At the PBEsol level, Pd$_5$Lu$_2$B$_4$ (space group Fmmm) (remark: without LO-TO splitting) shows a top optical phonon of 764 cm⁻¹.
According to HISS, Al$_3$PtMn$_2$ (space group Pmmm) (AFM ↑↓↑↓) (remark: doubtful: it relaxed to a cell whose proportions differ from the given one's by over 8%) has a volume of 15 Å³ per atom.
At the TPSSh level, AlCsSe$_2$ (space group Immm) (at 8 GPa) shows a calculated band gap of 3.0 eV.
At the PBE+U level, VTl$_3$F$_7$ (space group Cm) shows a volume of 21 Å³ per atom.